Calculated properties

aluminum (Al) (Fm$\bar{3}$m, no. 225), germanium atoms randomly occupying aluminum lattice sites, 5.8 defects per 100 lattice sites; PBEsol; atomic RMSD from ideal lattice sites: 0.02 Å; largest principal strain against the equal-volume perfect lattice in any cell, good to 2 points: 1.3 %
ruthenium metal (Ru) (P6$_3$/mmc, no. 194), zirconium atoms randomly occupying ruthenium lattice sites, 3.1 defects per 100 lattice sites; PBEsol; atomic RMSD from ideal lattice sites: 0.05 Å; largest principal strain against the equal-volume perfect lattice in any cell, good to 2 points: 0.2 %